Simulation summary

r2SCAN+rVV10//rev-vdW-DF2 run on reaction Ru(CH2CHCHCH)(PhEt)* → Ru(PhEt)* + CH2CHCHCH* on Ru(0001), PhEt: ethylbenzene (remark: this method puts whole depositions too far uphill) finished: reaction energy at infinite separation of the adsorbed species = -0.37 eV
optB88-vdW//rev-vdW-DF2 run on the reaction IrF6* → IrF5* + F* on Al/Ir-terminated IrAl(110) (remark: this method puts whole depositions too far uphill; the surface itself rearranges) finished: reaction energy at infinite separation of the adsorbed species = -2.06 eV
r2SCAN+rVV10//rev-vdW-DF2 run on reaction CH3* + O* → CH2* + OH* on the Mo(111) surface (remark: not checked against measurements) finished: reaction energy at infinite separation of the adsorbed species = 0.56 eV
r2SCAN+rVV10//rev-vdW-DF2 run on the reaction CH2C(C)OH* → CHC(C)OH* + H* on Rh(211) (remark: not checked against measurements; the slab's lower magnetic state isn't used) finished: reaction energy at infinite separation of the adsorbed species = -0.51 eV
r2SCAN+rVV10 run on dried a-SiO2 with strained, exposed Si sites and 1.4 free OH/nm², reaction O-H* + RuO4 → O-RuO3(OH)*, 1.45 nm² surface unit cell (remark: not checked against measurements; one patch of a glass that a learned potential made; the slab has a lower form) finished: E(adsorbed products) − E(separated reactants) = 0.38 eV
optB88-vdW//rev-vdW-DF2 run on AlH_ads → Al_ads + H_ads on the (111) surface of copper (remark: this method puts whole depositions too far uphill) finished: reaction energy at infinite separation of the adsorbed species = 0.29 eV
r2SCAN+rVV10 run on amorphous Si3N4 surface with 4.3 NH2 nm⁻² and 4.3 NH nm⁻², reaction [C2H3O2]* + Hf(NMe2)4 → NMe2* + [C2H3O2]Hf(NMe2)3 (Hf(NMe2)4 = tetrakis(dimethylamido)hafnium) at a full inhibitor layer of acetic acid (bound by AcOH + NH2* → C2H3O2* + NH3; 4.3 per nm²), less one molecule per cell,, 1.16 nm² surface unit cell (remark: not checked against measurements; its edge-sharing tetrahedra may be unusually reactive; one patch of a glass that a learned potential made; the slab has a lower form) finished: E(adsorbed products) − E(separated reactants) = -1.77 eV
ωB97M-V//r2SCAN+rVV10 run on amorphous HfO2 film surface with an areal OH density of 6.7/nm², reaction O-H* + HfCl4 → O-HfCl3* + HCl at a full inhibitor layer of aniline (bound by aniline + OH* → C6H6N* + H2O; 4.2 per nm²), less one molecule per cell,, 1.19 nm² surface unit cell (remark: not checked against measurements; one patch of a glass that a learned potential made) finished: reaction energy between isolated reactants and isolated products = -0.98 eV
RPBE//rev-vdW-DF2 run on dissociation of adsorbed BHOC(CH3)(CHC(CH3)(O)) into acac* and BH* on Ir(211), acac: acetylacetonate (remark: not checked against measurements) finished: reaction energy at infinite separation of the adsorbed species = -0.52 eV